Crystal  Symmetry  Theory  Maximum local magnetic moment [Bohr magnetons]  Magnetisation μ_0M [T]  Unsigned degree of spin polarisation at E_F [%]  Magnetic energy difference ΔE = E_other − E_FM (lowest-energy other order) [meV per magnetic atom]
Eu2CuS3  Cmcm  PBE  6.58  1.14  100  22